We ran r2SCAN on IrWO5 [I4mm] and found that its formation energy from the elements is -1.29 eV per atom.
When Hg2SnGeAs4 [I-4] is calculated with r2SCAN, the formation energy from the elements is -0.03 eV per atom.
We ran HSE06 on Hf3Ag2AuZn6 [Immm] and found that its formation energy from the elements is -0.10 eV per atom.
When RaSrF2 [R-3m] is calculated with PBEsol, the formation energy from the elements is -2.82 eV per atom.
When YCuSn [P63mc] is calculated with LDA (remark: doubtful: it includes the strain energy of another functional's geometry), the formation energy from the elements is -0.67 eV per atom.
When NbV2Al [I4/mmm] is calculated with PBEsol, the formation energy from the elements is -0.10 eV per atom.
We ran LDA on SrGaH5 [P2_1] and found that its formation energy from the elements is -0.43 eV per atom.
We ran r2SCAN on CsInRuH6 [P312] and found that its formation energy from the elements is -0.19 eV per atom.
When WTe2 [P-6m2] is calculated with r2SCAN+rVV10, the formation energy from the elements is -0.07 eV per atom. When WTe2 (Pmn21) is measured, the formation enthalpy is -0.131 eV/atom (single crystal, 298.15 K, fluorine combustion calorimetry).
We ran PBEsol on LiScSeTe [P3m1] and found that its formation energy from the elements is -1.34 eV per atom.
When LaPtNiAl [R3m] is calculated with SCAN+rVV10, the formation energy from the elements is -0.98 eV per atom.
We ran LDA on KBr2Cl [R-3m] and found that its formation energy from the elements is -1.10 eV per atom.